Calculated properties

Compound  Space group  Case  Method  Remark  Result
Au5Ag  Cmmm  +1% uniaxial strain along [010], other dimensions held  BEEF-vdW  -  density of states within about 0.2 eV of the Fermi level 0.292 states/eV per atom; energy relative to the unstrained cell 0.669 meV/atom; uniaxial stress, positive in tension 1.221 GPa
Pt2Sc2Zn  No. 12  -  DFT-HSE06  -  calculated band gap 0.00 eV
CdTiWO6  P312  -  PET-OMAD-S+D3(BJ) (machine-learned potential)  -  elastic constant C44 45.22 GPa; Poisson's ratio (Hill average) 0.322; longitudinal speed of sound in a polycrystal 5.493 km/s; transverse speed of sound in a polycrystal 2.817 km/s; elastic Debye temperature 413.1 K
AgCa2IO6  No. 146  -  DFT-PBEsol  -  lowest optical phonon at the zone centre (negative if imaginary) 57.46 cm⁻¹; mean electronic relative permittivity 3.922; long-wavelength refractive index (mean over directions) 1.980
Cd4MgS5  No. 44  -  DFT-HSE06  -  calculated band gap 2.46 eV
AgCsO2  No. 47  -  DFT-PBEsol  -  formation energy -0.64 eV/atom
CScZr3  No. 221  lattice parameters set to ScZr3O values  DFT (LDA)  doubtful  density of states within about 0.2 eV of the Fermi level 0.888 states/eV per atom
W2Ni4Al3Ge3  I4/mmm  -  DFT-r2SCAN  -  density of states within about 0.4 eV of the Fermi level 0.505 states/eV per atom
Ag5Cu  No. 47  -  MACE-MPA-0 (machine-learned potential)  -  shear modulus (Hill average) 24.39 GPa; Young's modulus (Hill average) 66.93 GPa; Poisson's ratio (Hill average) 0.372; longitudinal speed of sound in a polycrystal 3.502 km/s; transverse speed of sound in a polycrystal 1.582 km/s; elastic Debye temperature 206.1 K
Ir6MoV  No. 225  -  DFT-r2SCAN  -  bulk modulus 356 GPa
Cl2F2PbRb2  No. 139  -  r2SCAN+rVV10+SOC  -  mean electron effective mass 0.65 m_e
CuHfSc2  No. 123  -0.5% [001] uniaxial strain  BEEF-vdW  -  density of states within about 0.2 eV of the Fermi level 1.111 states/eV per atom; mean Fermi velocity 2.559 10⁵ m/s; energy relative to the unstrained cell 0.128 meV/atom; uniaxial stress, positive in tension -0.386 GPa
Pt2S3Se3V  No. 156  -  TASK  -  density of states within about 0.2 eV of the Fermi level 0.292 states/eV per atom; spin polarisation near the Fermi level 62.22 %; largest spin moment on one atom 1.857 μB
NaLiAgSb  F-43m  -  DFT-PBEsol  -  formation energy -0.38 eV/atom
AgGaZr4  No. 97  uniaxial [100] strain of -2.4%, laterally clamped  DFT-PBEsol  -  lowest optical phonon at the zone centre (negative if imaginary) 96.05 cm⁻¹
In5NP3As  Imm2  -2% uniaxial strain along [100]  DFT-r2SCAN  without LO-TO splitting  highest zone-center phonon frequency 412 cm-1
Na2ScSbS4  P2/m  -  DFT (LDA)  -  volume 20.3 Å³/atom
Hf2Se8SnZr  No. 156  -  r2SCAN+D3(BJ)  -  hole mass (harmonic mean over directions) 0.302 m_e
Cu4PbSnTe6  No. 8  -  DFT (LDA)  -  volume 28.0 Å³/atom
Al3N5Sc2  No. 44  -  DFT-PBEsol  -  formation energy -1.49 eV/atom
MgS2  No. 205  -  M08-HX  -  calculated band gap 6.07 eV
Cd5S3Te2  I-4m2  -1.5% uniaxial strain along [001]  PET-OMAD-S+D3(BJ) (machine-learned potential)  -  energy relative to the unstrained cell 0.344 meV/atom; uniaxial stress, positive in tension -0.244 GPa
Cl4KO2RbRu  No. 119  -  AM05  -  volume 25.6 Å³/atom
La2PTe  No. 166  lattice parameters set to La2AsTe values  DFT-r2SCAN  -  mean distance to the nearest neighbour 3.105 Å; mean distance from the P site to its 6 nearest neighbours 3.030 Å